DFT results

crystal & symmetry & system & method & Seebeck coefficient with 10²⁰ holes per cm³ at 300 K from the bands alone [μV/K] \\
\hline
MgHg$_{2}$Se$_{3}$ & Imm2, orthorhombic & temperature: 300, doping: 20 & a constant relaxation time in r²SCAN with spin-orbit coupling & 143 \\
In2GeSe & I-42d & temperature: 300, doping: 20 & a constant relaxation time in r²SCAN with spin-orbit coupling & 185 \\
chalcopyrite AgGaSe$_{2}$ & - & temperature: 300, doping: 20 & a constant relaxation time in r²SCAN with spin-orbit coupling & 130 \\